| compound | system | method | remark | result |
|---|---|---|---|---|
| reaction Rh(CH2CHCHCH2)(Cp)* → Rh(Cp)* + CH2CHCHCH2* on Rh(111) precovered with 1.9 (Cp) per nm² | 1.57 nm² surface supercell | rev-vdW-DF2 | this method missed its lab check on clean surfaces' barriers; the barrier may be too high, as the path starts above the reactants' lowest state; DFT didn't follow the whole path | energy of the transition state relative to the gas-phase reactant -0.41 eV |
| bond scission in (CH3)2NNH2* to give N(CH3)2* and NH2* on Ru(0001) with a pre-existing PF3 adlayer of density 2.9 nm⁻² | 1.02 nm² cell | rev-vdW-DF2 | this method missed its lab check on clean surfaces' barriers; any barrier to entering the layer is left out | energy of the transition state relative to the gas-phase reactant -1.67 eV |
| reaction Ir(MeCp)(cod)* → Ir(cyclo[C(CH2)CHCHCHCH])(cod)* + H* on Ir(111) precovered with 3.7 NH per nm² | 1.61 nm² cell, cod: 1,5-cyclooctadiene | rev-vdW-DF2 | this method missed its lab check on clean surfaces' barriers; the layer has a lower arrangement that the search missed; the search may have missed a lower arrangement of the layer; any barrier to entering the layer is left out | energy of the transition state relative to the gas-phase reactant 0.14 eV |
| the reaction NiCp(NO)* → Ni(NO)* + (Cp)* on Ni-terminated δ-Ni2Si(100) (axes b < a < c) precovered with 13.4 Si per nm² | 1.05 nm² cell | rev-vdW-DF2 | this method missed its lab check on clean surfaces' barriers; the barrier may be too high, as the path starts above the reactants' lowest state; the surface itself rearranges; DFT didn't follow the whole path | energy of the transition state relative to the gas-phase reactant -1.23 eV |
| SiH<sub>3</sub>N(CH<sub>3</sub>)<sub>2</sub>* → SiH<sub>2</sub>N(CH<sub>3</sub>)<sub>2</sub>* + H* on the Si-terminated tetragonal MoSi<sub>2</sub>(112) surface with 8.1 CO/nm² preadsorbed | 1.24 nm² surface supercell | optB88-vdW//rev-vdW-DF2 | the same calculation in rev-vdW-DF2 missed its lab check on clean surfaces' barriers; the layer has a lower arrangement that the search missed; the surface itself rearranges; counts from the reactant's rearranged layer; the top may be too high, as its layer is in a higher form than the reactant's; may include a further rebuilding of the surface; only an estimate, as no saddle converged | energy of the transition state relative to the gas-phase reactant 0.46 eV |
| reaction Co(Me-amd)2* → Co(CH3NC(CH3)NCH2)(Me-amd)* + H* on Co/Si-terminated CoSi(100) precovered with 10.2 H per nm² | 1.56 nm² cell, Me-amd: N,N'-dimethylacetamidinate | rev-vdW-DF2 | this method missed its lab check on clean surfaces' barriers; the barrier may be far too high, as the path may not begin at the reactant's lowest pose; any barrier to entering the layer is left out | energy of the transition state relative to the gas-phase reactant -1.37 eV |
| Al(CH<sub>3</sub>)<sub>2</sub>Cl(ads) → Al(CH<sub>3</sub>)Cl(ads) + CH<sub>3</sub>(ads) on the Al-terminated (110) surface of Al<sub>3</sub>Ta at a CH<sub>3</sub>O precoverage of 8.6 nm⁻² | 1.4 nm² surface supercell | rev-vdW-DF2 | this method missed its lab check on clean surfaces' barriers; the layer has a lower arrangement that the search missed; the surface itself rearranges; the layer rearranges into a higher form than its reference, and a lower one may exist | energy of the transition state relative to the gas-phase reactant 1.23 eV |
| elementary step CO<sub>2</sub>* → CO* + O* on CO-precovered Mo(321) (9.0 CO/nm²) | 1.11 nm² surface supercell | rev-vdW-DF2 | this method missed its lab check on clean surfaces' barriers; the layer has a lower arrangement that the search missed; the barrier may be far too high, as the path may not begin at the reactant's lowest pose; the layer rearranges into a higher form than its reference, and a lower one may exist; the search may have missed a lower arrangement of the layer; any barrier to entering the layer is left out | energy of the transition state relative to the gas-phase reactant -0.43 eV |
| splitting of surface-bound SiH<sub>3</sub>N(CH<sub>3</sub>)<sub>2</sub> into surface-bound SiH<sub>2</sub>N(CH<sub>3</sub>)<sub>2</sub> and one hydrogen adatom on the Si termination of C54-TiSi<sub>2</sub>(111) precovered with N(CH<sub>3</sub>)<sub>2</sub> at an areal density of 3.7 nm⁻² | 1.36 nm² surface supercell | RPBE//rev-vdW-DF2 | the layer rearranges into a higher form than its reference, and a lower one may exist; any barrier to entering the layer is left out | energy of the transition state relative to the gas-phase reactant 1.58 eV |
| reaction NiCl<sub>2</sub>* → NiCl* + Cl* on Si-terminated NiSi<sub>2</sub>(111) precovered with 8.7 Cl per nm² | 1.15 nm² surface supercell | optB88-vdW//rev-vdW-DF2 | the same calculation in rev-vdW-DF2 missed its lab check on clean surfaces' barriers; the saddle has no imaginary mode on a rigid slab; the surface itself rearranges; any barrier to entering the layer is left out | energy of the transition state relative to the gas-phase reactant -0.27 eV |
| the reaction O2* → 2 O* on Si-terminated Mo3Si(110) precovered with 17.0 O per nm² | 1.35 nm² cell | r2SCAN+rVV10//rev-vdW-DF2 | the same calculation in rev-vdW-DF2 missed its lab check on clean surfaces' barriers; the layer has a lower arrangement that the search missed; the surface itself rearranges; counts from the reactant's rearranged layer; the search may have missed a lower arrangement of the layer; may include a further rebuilding of the surface; any barrier to entering the layer is left out | energy of the transition state relative to the gas-phase reactant -2.72 eV |
| the reaction NbCl5* → NbCl4* + Cl* on Si-terminated NbSi2(10-12) precovered with 13.7 Si per nm² | 1.53 nm² cell | optB88-vdW//rev-vdW-DF2 | the same calculation in rev-vdW-DF2 missed its lab check on clean surfaces' barriers; the layer has a lower arrangement that the search missed; the surface itself rearranges | energy of the transition state relative to the gas-phase reactant -1.61 eV; energy of the transition state less that on the clean surface, both relative to the gas 0.58 eV |
| the reaction ScBr3* → ScBr2* + Br* on Al/Sc-terminated Al3Sc(111) precovered with 8.6 CH3 per nm² | 1.16 nm² cell | optB88-vdW//rev-vdW-DF2 | the same calculation in rev-vdW-DF2 missed its lab check on clean surfaces' barriers; the barrier may be too high, as the path starts above the reactants' lowest state; the saddle has no imaginary mode on a rigid slab | energy of the transition state relative to the gas-phase reactant 0.17 eV |
| reaction Ni(iPr-amd)2* → Ni(iPr-amd)* + iPr-amd* on Ni/Si-terminated NiSi(111) precovered with 2.6 Si per nm² | 1.54 nm² cell, iPr-amd: N,N'-diisopropylacetamidinate | RPBE//rev-vdW-DF2 | the path may rise further; only an estimate, as no saddle converged | energy of the transition state relative to the gas-phase reactant 1.33 eV |
| reaction Pt(CH3)2(CO)2* → Pt(CH2)(CH3)(CO)2* + H* on Si-terminated PtSi(011) (axes b < a < c) precovered with 3.8 CH3 per nm² | 1.58 nm² surface supercell | RPBE//rev-vdW-DF2 | - | energy of the transition state relative to the gas-phase reactant 1.59 eV; energy of the transition state less that on the clean surface, both relative to the gas 0.97 eV |